| compound | system | theory | remark | Zn 2p3/2 core ionization energy (relative to the vacuum level of the surface with no adsorbate, calibrated using one experimental peak) [eV] |
|---|---|---|---|---|
| hydroxylated w-ZnO(0001) with a bridging OH coverage of 5.6 nm⁻² | surface Zn atom (bonded to 4 O; 1.3 Å below the adsorbate-free surface's top heavy atom; one of 3 alike) beside intact adsorbed SiH2I2, 0.92 nm⁻² coverage | PBEsol ΔSCF on r²SCAN+rVV10 geometries | its lab check passed, but had no case like this; the slab has an unscreened polarization field; the slab's own field lowers the top's lines by roughly 0.2 eV against the substrate's; its calibration, in a metal, may not carry over; at best metastable, as a reacted form is lower; a bond of the surface opens | 1024.57 |